First-principles data

We ran r²SCAN on ordered Ta₀.₇₅Nb₀.₂₅W [No. 47] and found that its avg. distance from Nb to its 8 NNs is 2.820 Å.